Computed values

Q: What does DFT-r2SCAN give for HgSi18C18 (space group P-3m1)?
A: The crystallographic density D$_{x}$ is 3.85 g/cc, the cohesive energy is 6.22 eV atom⁻¹ and the Fermi-level density of states is 0.014 per eV per atom.

Q: What does DFT-r2SCAN give for K1 Mo6 S8 (space group R-3)?
A: The crystallographic density D$_{x}$ is 4.89 g/cc, the energy relative to competing phases is 29 meV/atom, the cohesive energy is 4.79 eV atom⁻¹ and the Fermi-level density of states is 0.52 per eV per atom.

Task: estimate the DFT-PBEsol result for aluminium oxide hydroxide (space group R3m).
Answer: crystallographic density D$_{x}$ 3.19 g/cc and energy relative to competing phases 9 meV/atom
Experiment gives AlO(OH) (phase not stated) a density of 3.01 g/cm³.

Q: What does DFT-r2SCAN give for Ac1 Ga1 O6 Sr1 Ti1 (space group F-43m)?
A: The crystallographic density D$_{x}$ is 7.25 g/cc, the energy relative to competing phases is -6 meV/atom and the cohesive energy is 6.20 eV atom⁻¹.

Q: What does r2SCAN+rVV10 give for ordered Na$_{0.5}$Li$_{0.5}$Sb (space group P2$_{1}$/c)?
A: The crystallographic density D$_{x}$ is 4.24 g/cc, the energy relative to competing phases is 36 meV/atom and the cohesive energy is 2.51 eV atom⁻¹.

Q: What does r2SCAN+rVV10 give for Nb1 Te1 Ti1 (space group P4/nmm)?
A: The crystallographic density D$_{x}$ is 6.95 g/cc, the cohesive energy is 5.22 eV atom⁻¹ and the Fermi-level density of states is 0.782 per eV per atom.

Q: What does DFT-r2SCAN give for Mg11Cu2Sb8 (space group P-1)?
A: The crystallographic density D$_{x}$ is 3.94 g/cc, the energy relative to competing phases is 73 meV/atom and the cohesive energy is 2.63 eV atom⁻¹.

Task: estimate the DFT-r2SCAN result for Ho1 Ir3 O6 (space group C2/m).
Answer: crystallographic density D$_{x}$ 11.11 g/cc and energy relative to competing phases 257 meV/atom